Simulation summary

compound; space group; case; method; calculated electronic band gap [eV]
YSeH; P-6m2; under uniaxial strain of +2.4% in the [11-20] direction, other dimensions fixed; HSE06@PBE; 2.18